Computed values

| Compound | Symmetry | System | Method | Remark | Result |
|---|---|---|---|---|---|
| rhombohedral H2TaSbS6 | R3 | - | LDA | doubtful: it relaxed to a cell whose proportions differ from the given one's by over 8% | density of states within about 0.2 eV of the Fermi level 0.438 states/eV per atom |
| cubic MgAgZn2 | Fm-3m | at 12 GPa | LDA | - | density of states within about 0.2 eV of the Fermi level 0.205 states/eV per atom; mean Fermi velocity 13.03 10⁵ m/s |